- rutile SnO2 (P42/mnm), S on O's site, charge +1, spin 1/2, about C2v symmetry, nucleus: Sn with 5 O at 1.96 to 2.10 Å and 1 S at 2.40 Å, 2.4 Å from the atom with the most spin, mean of 2 alike: DD-PBE0 on HSE06 geometries (remark: this charge is never the stable one; the isotropic part lacks core polarization) ¹¹⁹Sn isotropic hyperfine parameter 130 MHz, ¹¹⁹Sn dipolar hyperfine coupling T (A∥ = a_iso + 2T) 5.41 MHz